{"compound": "Cl substituting for Co at the Σ5 (310)[001] symmetric tilt grain boundary in fluorite CoSi2", "system": "1.12 solute atoms per nm²", "method": "PBEsol", "remark": "not checked against measurements; a lower structure may exist", "minimum E_seg with respect to an equivalent bulk CoSi₂ site (negative if bound) [eV]": -0.60}